Simulation summary

1. InTe (indium telluride) [Fm$\bar{3}$m], Au$_{In}$, 1 of 16 replaced: r²SCAN+SOC density of states within about 0.4 eV of the Fermi level 0.393 states/eV per atom